Calculations on Cd2Zn3S4Te [R3m] with DFT (PBE) yield a formation energy per atom of -0.60 eV per atom. With DFT (PBE), we obtain for gallium on the tin site (Ga_Sn) in ordered Si₀.₅Ge₀.₃₇₅Sn₀.₁₂₅ [P1] (1 out of 4) a substitutional energy of -0.13 eV. Calculations on Y substituting for Sr in SrCrO4 [P21/c] (1 in 4) with DFT (PBE) (remark: doubtful: it includes the strain energy of another functional's geometry) yield a substitutional energy of -0.71 eV. Measurements on MgF2 (P42/mnm) find an electronic permittivity of 1.9 (rutile), a refractive index of 1.38 (tetragonal, anisotropic) and a size of the birefringence of 0.012 (single crystal, at 589.3 nm). With DFT (PBEsol), we obtain for rutile magnesium difluoride an average ε∞ of 2.040, an orientationally averaged refractive index in the long-wavelength limit of 1.428 and a Δn (ne − no) of 0.013.